Computed values

formula & symmetry & system & method & remark & result & experiment \\
\hline
Ba$_{6}$Ni$_{3}$O$_{10}$ & Immm & - & DFT (r2SCAN) & - & modulus of rigidity 44 GPa; modulus of elasticity 115 GPa & - \\
GaHF$_{4}$ & P-1 & - & r2SCAN+rVV10 & - & V/N 10.1 Å3/atom & - \\
Sr4Ca4Ti3Ge5O24 & P1 & - & DFT (r2SCAN) & - & V/N 11.0 Å3/atom & - \\
LaTaON$_{2}$ (lanthanum tantalum oxynitride) & Ima2 & (301) surface plane & r2SCAN+rVV10 & - & surface energy 1.90 J/m^2 & - \\
MnFeF$_{6}$ & P2$_{1}$/c & - & r2SCAN+U & - & calculated minimum direct band gap 1.59 eV & - \\
LiAg2VO4 & I-42m & - & DFT (r2SCAN) & - & crystal density 5.33 g/cm3; energy above the convex hull of competing phases 30 meV/atom; cohesive energy per atom 4.58 eV per atom & - \\
Li2BeGeO4 & I-4 & - & r2SCAN+rVV10 & - & calculated band gap 5.37 eV & - \\
Sc$_{4}$Si$_{3}$ & P1 & - & DFT (r2SCAN) & the magnetic order is undecided & highest magnetic moment on any atom 0.15 Bohr magnetons; spontaneous magnetization 0.00 T; unsigned degree of spin polarisation at E$_{F}$ 0.00 %; ferromagnetic stabilization energy relative to the lowest competing magnetic order 0.0 meV per magnetic atom & - \\
MnIrSi & P-62m & - & DFT (r2SCAN) & - & highest magnetic moment on any atom 3.78 Bohr magnetons; spontaneous magnetization 1.09 T; unsigned degree of spin polarisation at E$_{F}$ 38 %; ferromagnetic stabilization energy relative to the lowest competing magnetic order 14 meV per magnetic atom & MnIrSi (Pnma): ordered moment 3.8 μB (for Mn, non-collinear cycloidal magnetic structure, neutron scattering) \\
Sb(SO$_{4}$)F$_{3}$ & P2$_{1}$2$_{1}$2$_{1}$ & - & r2SCAN+rVV10 & - & enthalpy of formation -1.80 eV per atom & - \\
CdBr$_{2}$Cl$_{3}$ & P-1 & - & r2SCAN+rVV10 & - & enthalpy of formation -0.70 eV per atom & - \\
SrMnWO6 & P21/c & - & r2SCAN+U & the magnetic order is undecided & magnetic moment 0.33 μB per atom & - \\
BiSc$_{3}$O$_{6}$ & P2$_{1}$2$_{1}$2$_{1}$ & - & r2SCAN+rVV10 & - & magnetic moment 0.00 μB per atom & - \\
LiAgGeO$_{2}$ & P2$_{1}$/c & - & DFT (r2SCAN) & - & enthalpy of formation -1.47 eV per atom & - \\
Be$_{2}$SbO$_{3}$F & R3 & - & r2SCAN+rVV10 & - & V/N 11.8 Å3/atom & - \\
Ti$_{2}$Zn$_{3}$Si & Cmcm & - & DFT (PBEsol) & - & V/N 14.2 Å3/atom & - \\
CdFe$_{2}$S$_{4}$ & I-42m & - & r2SCAN+rVV10 & - & crystal density 3.85 g/cm3; energy above the convex hull of competing phases 107 meV/atom; cohesive energy per atom 3.87 eV per atom & - \\
CoInSn$_{2}$ & Aea2 & - & DFT (r2SCAN) & the magnetic order is undecided & highest magnetic moment on any atom 0.55 Bohr magnetons; spontaneous magnetization 0.00 T; unsigned degree of spin polarisation at E$_{F}$ 0.00 %; ferromagnetic stabilization energy relative to the lowest competing magnetic order -0.4 meV per magnetic atom & - \\
Y$_{2}$Ge$_{3}$N$_{4}$ & Imm2 & - & DFT (r2SCAN) & - & V/N 14.4 Å3/atom & - \\
Sr$_{3}$NiPt$_{5}$ & P-3m1 & - & DFT (r2SCAN) & - & calculated band gap 0.00 eV & - \\
InSi$_{2}$Sb & I4/mmm & - & r2SCAN+rVV10 & - & crystal density 4.73 g/cm3; energy above the convex hull of competing phases 340 meV/atom; cohesive energy per atom 3.53 eV per atom; density of states at the Fermi energy 0.31 per eV per atom & - \\
Ti$_{13}$Mn$_{5}$Cu$_{6}$O$_{4}$ & R-3m & compare: mixture & RPBE & - & V$_{0}$ (RPBE) 13.22 Å3/atom; energy of formation E$_{f}$ at the RPBE level -0.789 eV per atom; largest atomic magnetic moment calculated with the RPBE functional 2.36 Bohr magnetons & - \\
Na4CdO3 & Cc & - & hybrid DFT (HSE06) & - & calculated band gap 2.38 eV & - \\
NbVAs$_{2}$ & P2$_{1}$/m & (10-1) surface plane & DFT (r2SCAN) & - & surface energy 1.41 J/m^2 & - \\
ZrTi$_{2}$Mn$_{3}$ & R3m & (01-12) surface plane & DFT (r2SCAN) & - & surface energy 1.92 J/m^2 & - \\
FeSi2 & Pnma & (101) surface, no spin & DFT (r2SCAN) & - & surface energy 1.98 J/m^2 & - \\
Cs$_{4}$Ag$_{2}$Ca$_{2}$F$_{11}$ & P4mm & - & hybrid DFT (HSE06) & - & enthalpy of formation -2.75 eV per atom & - \\
CaTe (calcium monotelluride) & F-43m & - & r2SCAN+rVV10 & - & calculated minimum direct band gap 3.45 eV & - \\
RuWO$_{5}$ & C2/m & - & r2SCAN+rVV10 & the magnetic order is undecided & magnetic moment 0.05 μB per atom & - \\
Y$_{2}$CoNi & I4$_{1}$md & - & DFT (r2SCAN) & - & transport spin polarization for the optimal current direction 23 %; maximal altermagnetic spin-splitting energy 0.44 eV; mean altermagnetic spin-splitting energy ⟨ΔE⟩ 0.096 eV; energy of the lowest non-altermagnetic order relative to the lowest altermagnetic order 4.2 meV per magnetic atom & - \\
Sr$_{4}$ScHO$_{5}$ & R-3m & - & DFT (r2SCAN) & - & V/N 16.1 Å3/atom & - \\
VMnB2 & Amm2 & - & DFT (r2SCAN) & - & crystal density 6.02 g/cm3; energy above the convex hull of competing phases 49 meV/atom; cohesive energy per atom 5.71 eV per atom; density of states at the Fermi energy 0.31 per eV per atom & - \\